First-principles data

MoW3S2Se6, nanosheet
functional: GGA-PBE
remark: doubtful
electron affinity: 3.57 eV

indium monosulfide (InS), nanosheet
functional: PBE+D3(BJ)+SOC
electron affinity: 4.34 eV

CdBr2, sheet
functional: PBE+D3(BJ)
electron affinity: 3.94 eV

HfSn2S4Se2, nanosheet, ε_biax = +1.2% in plane
functional: GGA-PBEsol
remark: doubtful
electron affinity: 5.87 eV

WSSe, nanosheet
functional: HSE
electron affinity: 3.62 eV

MoSSe, nanosheet, ε_biax = -3% in plane
functional: HSE06@PBE
electron affinity: 3.50 eV

indium monoselenide (InSe), nanosheet
functional: revPBE+D3(BJ)
electron affinity: 3.53 eV

molybdenum diselenide (MoSe2), nanosheet, in-plane uniaxial ε = +2.4%, ⊥ shortest lattice translation, other dimensions kept constant
functional: GGA-PBEsol
electron affinity: 3.95 eV

SnPtS4, nanosheet, same cell size and shape as SnPtSe4
functional: GGA-PBEsol
electron affinity: 4.96 eV

gallium telluride (GaTe), nanosheet
functional: DFT-LDA
electron affinity: 4.05 eV

HfZrSiGeTe8, nanosheet, uniaxial strain ε_xx = +2%, x ∥ shortest lattice vector
functional: r²SCAN
remark: doubtful
electron affinity: 4.04 eV

GeBiSbTe4, nanosheet, in-plane uniaxial ε = +1%, ⊥ shortest lattice translation
functional: GGA-PBE
electron affinity: 4.25 eV

As2Se3, sheet
functional: r2SCAN+D3(BJ)
electron affinity: 4.34 eV

ordered Mo0.5W0.5Te2, nanosheet, ε_biax = +1.5% in plane
functional: GGA-PBE
electron affinity: 3.70 eV

SnSe2, sheet, +1.5% biaxial strain in its plane
functional: HSE
electron affinity: 5.08 eV

tin monoxide (SnO), nanosheet, in-plane uniaxial ε = +2%, ⊥ shortest lattice translation
functional: GGA-PBEsol
electron affinity: 3.02 eV